Simulation summary

Crystal & Case & Functional & C_Q(⁶⁷Zn) [MHz] & Quadrupolar asymmetry parameter η_Q & N↑ − N↓ in the atom's Voronoi cell [electrons] & Site-projected net spin of p character (PAW sphere) [electrons] & d contribution to the site's PAW-sphere spin magnetisation [electrons] \\
\hline
B4 zinc oxide & Fe on the Zn site, charge +1, spin 5/2, about C3v symmetry, nucleus: Zn with 4 O at 1.95 to 2.04 Å, 3.24 Å from the atom with the most spin, mean of 3 alike & hybrid DFT (HSE06) & 14.2 & 0.16 & 0.004 & 0.001 & 0.003 \\